DFT results

Q: What does HSE06 hybrid DFT give for a neutral nitrogen-site vacancy (site 2 of 3) in Ta$_{2}$Hf$_{6}$C$_{5}$N$_{3}$ (Pm) (32-atom supercell)?
A: The density of states within about 0.4 eV of the Fermi level is 0.224 states/eV per atom.

Q: What does DFT (PBEsol) give for In substituting for Zn (site 1 of 2) in Au8AgZn5 (I-4) (1 in 10)?
A: The density of states within about 0.4 eV of the Fermi level is 0.280 states/eV per atom.

Task: estimate the DFT (PBEsol) result for La3Ag3In (P-1) (remark: doubtful: it relaxed to a cell whose proportions differ from the given one's by over 8%).
Answer: elastic Debye temperature 123.4 K

Q: What does HSE06 hybrid DFT give for the (100) surface of IrSrBN (P4/nmm) (slab thickness = 13.1 Å)?
A: The computed band gap is 0.00 eV.

Task: estimate the MACE-MPA-0 (machine-learned potential) result for GaNiRuMg (F$\bar{4}$3m).
Answer: volume 13.8 Å³/atom

Task: estimate the r2SCAN meta-GGA result for Cd5HgS2Te4 (P3m1).
Answer: lattice constant a 4.488 Å and lattice constant c 21.92 Å

Q: What does r2SCAN+D3(BJ)-ATM give for a neutral tungsten-site vacancy in MoWS$_{3}$Se (Imm2) (24-atom simulation cell, with respect to the elemental phases)?
A: The formation energy is 5.32 eV.

Q: What does DFT (PBEsol) give for AgNi$_{2}$Co$_{3}$ (P$\bar{6}$m2)?
A: The lowest optical phonon at the zone centre (negative if imaginary) is 53.39 cm⁻¹.

Task: estimate the vdW-DF2 result for the (010) surface of Ag$_{2}$GeS$_{2}$Te (Imm2) (slab thickness = 11.9 Å) (remark: doubtful: it includes the strain energy of another functional's geometry).
Answer: surface energy 0.35 J/m2

Task: estimate the PET-OMat-S (machine-learned potential) result for ZnCu$_{2}$Sc$_{3}$ (P4/mmm).
Answer: shear modulus (Hill average) 39.49 GPa, Young's modulus (Hill average) 101.6 GPa, elastic constant C11 117.2 GPa, elastic constant C12 61.63 GPa, elastic constant C13 62.07 GPa and elastic constant C33 109.6 GPa

Q: What does DFT (PBEsol) give for a neutral phosphorus-site vacancy (site 2 of 2) in Al$_{7}$P$_{2}$As$_{3}$Sb$_{2}$ (R3m) (56-atom supercell) (remark: doubtful)?
A: The net spin moment of the cell is 0.282 μB and the largest spin moment on one atom is 0.019 μB.

Task: estimate the r2SCAN meta-GGA result for MoV$_{3}$ (Immm).
Answer: density of states within about 0.2 eV of the Fermi level 1.245 states/eV per atom and mean Fermi velocity 3.432 10⁵ m/s